Calculated properties

DFT (r2SCAN) run on Na3Sr3Cd (Imm2) finished: root-mean-square Fermi velocity = 5.22 10⁵ m/s, plasma frequency along a = 3.17 eV, plasma frequency along b = 3.95 eV, plasma frequency along c = 3.53 eV
DFT (r2SCAN) run on V3B4 (Immm) finished: root-mean-square Fermi velocity = 4.48 10⁵ m/s, plasma frequency along a = 5.21 eV, plasma frequency along b = 4.60 eV, plasma frequency along c = 4.71 eV
DFT (r2SCAN) run on Zr2NTe (R3m) finished: root-mean-square Fermi velocity = 5.12 10⁵ m/s, plasma frequency along a = 4.47 eV, plasma frequency along b = 4.47 eV, plasma frequency along c = 4.36 eV
DFT (r2SCAN) run on ReGe2 (C2/m) finished: root-mean-square Fermi velocity = 2.34 10⁵ m/s, plasma frequency along a = 1.63 eV, plasma frequency along b = 1.45 eV, plasma frequency along c = 2.44 eV
DFT (r2SCAN) run on NiCu2Zn (P4/mmm) finished: root-mean-square Fermi velocity = 8.11 10⁵ m/s, plasma frequency along a = 6.61 eV, plasma frequency along b = 6.61 eV, plasma frequency along c = 4.53 eV
DFT (r2SCAN) run on Zr4InC3 (P63/mmc) finished: root-mean-square Fermi velocity = 5.18 10⁵ m/s, plasma frequency along a = 3.59 eV, plasma frequency along b = 3.59 eV, plasma frequency along c = 1.51 eV
DFT (r2SCAN) run on Li2BaSi (Pmmn) finished: root-mean-square Fermi velocity = 2.63 10⁵ m/s, plasma frequency along a = 0.97 eV, plasma frequency along b = 0.63 eV, plasma frequency along c = 0.73 eV
DFT (r2SCAN) run on CaPtCd2 (Pnma) finished: root-mean-square Fermi velocity = 5.26 10⁵ m/s, plasma frequency along a = 3.57 eV, plasma frequency along b = 4.39 eV, plasma frequency along c = 3.64 eV
DFT (r2SCAN) run on LiAg2Cd (Pmmn) finished: root-mean-square Fermi velocity = 11.44 10⁵ m/s, plasma frequency along a = 7.98 eV, plasma frequency along b = 6.47 eV, plasma frequency along c = 7.31 eV
DFT (r2SCAN) run on Nb2Ru3Zn (P-3m1) finished: root-mean-square Fermi velocity = 4.30 10⁵ m/s, plasma frequency along a = 2.34 eV, plasma frequency along b = 2.34 eV, plasma frequency along c = 2.45 eV
DFT (r2SCAN) run on Sc3SiC (Pm-3m) finished: root-mean-square Fermi velocity = 3.71 10⁵ m/s, plasma frequency along a = 3.15 eV, plasma frequency along b = 3.15 eV, plasma frequency along c = 3.15 eV
DFT (r2SCAN) run on V4AlSn (P3m1) finished: root-mean-square Fermi velocity = 2.67 10⁵ m/s, plasma frequency along a = 3.06 eV, plasma frequency along b = 3.06 eV, plasma frequency along c = 2.15 eV
DFT (r2SCAN) run on Cr3Si-type Ti3Hg finished: root-mean-square Fermi velocity = 1.94 10⁵ m/s, plasma frequency along a = 2.27 eV, plasma frequency along b = 2.27 eV, plasma frequency along c = 2.27 eV
DFT (r2SCAN) run on Ca2Ta15O32 (R-3) finished: root-mean-square Fermi velocity = 0.81 10⁵ m/s, plasma frequency along a = 0.60 eV, plasma frequency along b = 0.60 eV, plasma frequency along c = 0.55 eV
DFT (r2SCAN) run on Sr2IrGa (R3m) finished: root-mean-square Fermi velocity = 4.87 10⁵ m/s, plasma frequency along a = 3.60 eV, plasma frequency along b = 3.60 eV, plasma frequency along c = 2.72 eV
DFT (r2SCAN) run on B20 CoSi (P213) finished: root-mean-square Fermi velocity = 1.49 10⁵ m/s, plasma frequency along a = 0.88 eV, plasma frequency along b = 0.88 eV, plasma frequency along c = 0.88 eV
DFT (r2SCAN) run on SrAg2Ga (Pnma) finished: root-mean-square Fermi velocity = 4.29 10⁵ m/s, plasma frequency along a = 1.76 eV, plasma frequency along b = 3.45 eV, plasma frequency along c = 2.36 eV
DFT (r2SCAN) run on NiAs-type AlP (P63/mmc) finished: root-mean-square Fermi velocity = 7.80 10⁵ m/s, plasma frequency along a = 2.75 eV, plasma frequency along b = 2.75 eV, plasma frequency along c = 3.70 eV
DFT (r2SCAN) run on Nb5Se2 (I4/mmm) finished: root-mean-square Fermi velocity = 4.56 10⁵ m/s, plasma frequency along a = 4.72 eV, plasma frequency along b = 4.72 eV, plasma frequency along c = 2.17 eV, mean plasma frequency within the layers in r2SCAN = 4.72 eV
DFT (r2SCAN) run on ordered Ba0.5Sr0.5Ga2 (P6/mmm) finished: root-mean-square Fermi velocity = 4.76 10⁵ m/s, plasma frequency along a = 3.85 eV, plasma frequency along b = 3.85 eV, plasma frequency along c = 1.79 eV
DFT (r2SCAN) run on CaCuSn (P63/mmc) finished: root-mean-square Fermi velocity = 6.82 10⁵ m/s, plasma frequency along a = 4.31 eV, plasma frequency along b = 4.31 eV, plasma frequency along c = 6.61 eV
DFT (r2SCAN) run on V2MoRu (Fm-3m) finished: root-mean-square Fermi velocity = 4.64 10⁵ m/s, plasma frequency along a = 3.91 eV, plasma frequency along b = 3.91 eV, plasma frequency along c = 3.91 eV
DFT (r2SCAN) run on ZrNb2W (Fm-3m) finished: root-mean-square Fermi velocity = 5.31 10⁵ m/s, plasma frequency along a = 7.70 eV, plasma frequency along b = 7.70 eV, plasma frequency along c = 7.70 eV
DFT (r2SCAN) run on HfTi2Sb (P42/mmc) finished: root-mean-square Fermi velocity = 2.84 10⁵ m/s, plasma frequency along a = 3.02 eV, plasma frequency along b = 3.02 eV, plasma frequency along c = 3.05 eV
DFT (r2SCAN) run on Sr2AuN (Cmcm) finished: root-mean-square Fermi velocity = 3.05 10⁵ m/s, plasma frequency along a = 1.07 eV, plasma frequency along b = 0.40 eV, plasma frequency along c = 0.87 eV
DFT (r2SCAN) run on ScZrN2 (P4/mmm) finished: root-mean-square Fermi velocity = 9.43 10⁵ m/s, plasma frequency along a = 6.55 eV, plasma frequency along b = 6.55 eV, plasma frequency along c = 6.50 eV
DFT (r2SCAN) run on LiMg2Ag2 (Cmcm) finished: root-mean-square Fermi velocity = 10.58 10⁵ m/s, plasma frequency along a = 7.29 eV, plasma frequency along b = 6.76 eV, plasma frequency along c = 7.48 eV
DFT (r2SCAN) run on 3R-Ta2CS2 (R-3m) finished: root-mean-square Fermi velocity = 6.21 10⁵ m/s, plasma frequency along a = 4.98 eV, plasma frequency along b = 4.98 eV, plasma frequency along c = 1.64 eV, mean plasma frequency within the layers in r2SCAN = 4.98 eV
DFT (r2SCAN) run on Hf2PtN (Cmcm) finished: root-mean-square Fermi velocity = 4.04 10⁵ m/s, plasma frequency along a = 5.04 eV, plasma frequency along b = 3.00 eV, plasma frequency along c = 4.17 eV
DFT (r2SCAN) run on rock-salt scandium monoselenide (Fm-3m) finished: root-mean-square Fermi velocity = 6.86 10⁵ m/s, plasma frequency along a = 6.03 eV, plasma frequency along b = 6.03 eV, plasma frequency along c = 6.03 eV
DFT (r2SCAN) run on KNb4O6 (P4/mmm) finished: root-mean-square Fermi velocity = 4.84 10⁵ m/s
DFT (r2SCAN) run on Ti2SnN (P63/mmc) finished: root-mean-square Fermi velocity = 4.58 10⁵ m/s, plasma frequency along a = 5.71 eV, plasma frequency along b = 5.71 eV, plasma frequency along c = 3.36 eV